First-principles data

We ran r2SCAN on the (10-11) surface of BaGa3 (P63/mmc) (3.6 Å film) and found that its surface energy is 0.55 J/m².
We ran HISS on the (010) monoclinic double perovskite Sr2InNbO6 surface (5.8 Å slab) (remark: doubtful: it includes the strain energy of another functional's geometry) and found that its surface energy is 1.07 J/m².
We ran HSE06 on the (001) ScMnGe surface (#139) (20.1 Å slab) (remark: doubtful: it includes the strain energy of another functional's geometry) and found that its surface energy is 1.17 J/m².
We ran PET-OMat-S (machine-learned potential) on the (110) surface of SnSe (I4/mmm) (6.0 Å film) and found that its surface energy is 0.08 J/m².
We ran HISS on the (11-20) LaScNi2Si2 surface (#164) (6.2 Å slab) (remark: doubtful: it includes the strain energy of another functional's geometry) and found that its surface energy is 1.74 J/m².
When the (10-10) potassium chromium disulfide surface (#164) (9.3 Å slab) is calculated with r2SCAN, the surface energy is 0.51 J/m².
When the (100) Zn2ZrGe2 surface (#63) (7.6 Å slab) is calculated with r2SCAN, the surface energy is 1.28 J/m².
When the (010) ZnSn4 surface (#68) (11.8 Å slab) is calculated with PBEsol, the surface energy is 0.47 J/m².
When the (100) surface of CrIr3 (Pmmn) (8.5 Å film) is calculated with PBEsol, the surface energy is 2.87 J/m².
We ran r²SCAN+SOC on the (100) BaAg2Sn2 surface (#139) (9.6 Å slab) and found that its surface energy is 0.74 J/m².
We ran SevenNet-l3i5 (machine-learned potential) on the (10-11) surface of ilmenite-type ZnTiO3 (R-3) (4.2 Å film) and found that its surface energy is 0.58 J/m².
We ran LDA on the (110) surface of AgCu6 (Immm) (8.4 Å film) (remark: doubtful: it includes the strain energy of another functional's geometry) and found that its surface energy is 1.60 J/m².
We ran HSE06 on the (110) Cs2RbScF6 surface (#225) (9.9 Å slab) and found that its surface energy is 0.28 J/m².
We ran vdW-DF3-opt1 on the (010) In8GaBi2 surface (#71) (8.0 Å slab) (remark: doubtful: it includes the strain energy of another functional's geometry) and found that its surface energy is 0.47 J/m².
We ran r²SCAN+rVV10 on the (110) Zr2Co3Si4 surface (#64) (7.2 Å slab) (remark: doubtful: it includes the strain energy of another functional's geometry) and found that its surface energy is 2.59 J/m².
We ran Tersoff (force field) on the (11-20) zinc(II) oxide surface (#160) (8.1 Å slab) and found that its surface energy is 0.64 J/m².
When the (110) Ti4FePd3 surface (#123) (8.0 Å slab) is calculated with PET-OMat-S (machine-learned potential), the surface energy is 1.69 J/m².
We ran EAM (force field) on the (001) NiAl12 surface (#204) (11.2 Å slab) and found that its surface energy is 1.16 J/m².
When the (101) surface of Zr5RuFe4 (P4/mmm) (12.4 Å film) is calculated with HSE06 (remark: doubtful: it includes the strain energy of another functional's geometry), the surface energy is 1.79 J/m².
When the (100) Ta3Mo surface (#12) (4.6 Å slab) is calculated with HSE06 (remark: doubtful: it includes the strain energy of another functional's geometry), the surface energy is 2.86 J/m².
When the (001) Pd2In surface (#62) (4.1 Å slab) is calculated with HSE06 (remark: doubtful: it includes the strain energy of another functional's geometry), the surface energy is 1.30 J/m².
We ran EAM (force field) on the (010) TiTa2Mo surface (#71) (4.6 Å slab) and found that its surface energy is 1.86 J/m².
When the (001) Ag5Al6 surface (#12) (13.3 Å slab) is calculated with PBEsol, the surface energy is 1.24 J/m².
We ran r²SCAN+SOC on the (100) YPd2Si2 surface (#139) (6.1 Å slab) and found that its surface energy is 1.69 J/m².
When the (100) MoIrAl surface (#74) (13.7 Å slab) is calculated with optB86b-vdW (remark: doubtful: it includes the strain energy of another functional's geometry), the surface energy is 2.02 J/m².
When the (0001) V2WMo2 surface (#166) (8.9 Å slab) is calculated with MACE-MPA-0 (machine-learned potential), the surface energy is 3.37 J/m².
When the (100) LaRhGeO surface (#129) (4.1 Å slab) is calculated with r2SCAN, the surface energy is 1.19 J/m².
We ran PET-OMAD-S (machine-learned potential) on the (100) TlInF3 surface (#139) (8.6 Å slab) and found that its surface energy is 0.27 J/m².
When the (001) surface of GdRu4Sn6 (I-42m) (9.8 Å film) is calculated with r2SCAN (remark: doubtful: it includes the strain energy of another functional's geometry), the surface energy is 1.54 J/m².
We ran PBEsol on the (100) ZrGa2Al surface (#119) (7.7 Å slab) and found that its surface energy is 1.76 J/m².
When the (100) Ag2SnSTe2 surface (#36) (19.9 Å slab) is calculated with r2SCAN, the surface energy is 0.12 J/m².
We ran HISS on the (10-10) NbCoP surface (#189) (10.4 Å slab) (remark: doubtful: it includes the strain energy of another functional's geometry) and found that its surface energy is 3.02 J/m².